Calculated properties

DFT-LDA run on Pb2CdS3 [Immm] finished: arithmetic mean of the Voigt and Reuss shear moduli = 31.41 GPa, Young's modulus E in the Hill approximation = 82.07 GPa, ν_VRH = 0.307, longitudinal sound velocity vl (polycrystalline) = 3.867 km/s, S-wave velocity of the polycrystalline material = 2.042 km/s
EAM (force field) run on monoclinic Ta₂Ti₃ [No. 12] finished: arithmetic mean of the Voigt and Reuss shear moduli = 46.61 GPa, Young's modulus E in the Hill approximation = 125.1 GPa, ν_VRH = 0.342, longitudinal sound velocity vl (polycrystalline) = 4.547 km/s, S-wave velocity of the polycrystalline material = 2.228 km/s, Debye temperature (elastic) = 284.9 K
PET-OMat-S (machine-learned potential) run on monoclinic Mg₃CdHf₄Co₆ [No. 6] finished: arithmetic mean of the Voigt and Reuss shear moduli = 41.01 GPa, Young's modulus E in the Hill approximation = 109.3 GPa, ν_VRH = 0.333, longitudinal sound velocity vl (polycrystalline) = 4.248 km/s, S-wave velocity of the polycrystalline material = 2.126 km/s, Debye temperature (elastic) = 279.6 K
PET-OMAD-S+D3(BJ) (machine-learned potential) run on monoclinic Bi₂Se₂Te [No. 6] finished: arithmetic mean of the Voigt and Reuss shear moduli = 23.02 GPa, Young's modulus E in the Hill approximation = 59.03 GPa, ν_VRH = 0.282
SevenNet-l3i5 (machine-learned potential) run on tetragonal LaCuSb₂O₇Cl [No. 123] finished: arithmetic mean of the Voigt and Reuss shear moduli = 39.35 GPa, Young's modulus E in the Hill approximation = 107.2 GPa, c11 = 215.5 GPa, c12 = 34.76 GPa, c13 = 110.3 GPa, c33 = 269.3 GPa
r2SCAN meta-GGA run on CdHg4Se2Te3 [I-4m2] finished: arithmetic mean of the Voigt and Reuss shear moduli = 13.09 GPa, Young's modulus E in the Hill approximation = 35.68 GPa, c11 = 67.20 GPa, c12 = 25.89 GPa, c13 = 38.30 GPa, c33 = 52.45 GPa
SevenNet-0 (machine-learned potential) run on KSbF6 [Fm-3m] finished: arithmetic mean of the Voigt and Reuss shear moduli = 1.18 GPa, Young's modulus E in the Hill approximation = 3.37 GPa, c11 = 11.54 GPa, c12 = 5.40 GPa, c44 = 0.55 GPa, ν_VRH = 0.424
PET-OMat-S (machine-learned potential) run on LaCo12 [I4/mmm] finished: arithmetic mean of the Voigt and Reuss shear moduli = 62.47 GPa, Young's modulus E in the Hill approximation = 163.3 GPa, c11 = 246.1 GPa, c12 = 63.95 GPa, c13 = 101.2 GPa, c33 = 248.5 GPa